r2SCAN+rVV10 gives S-covered Al(110) at a coverage of 2.2 S atoms/nm², starting from the clean surface (0.90 nm² cell) (remark: from a provisional projection) a mean S-Al ICOHP for added S bonded to 3 Al of -4.28 eV and a mean S-Al bond order (ICOBI) for added S bonded to 3 Al of 0.62.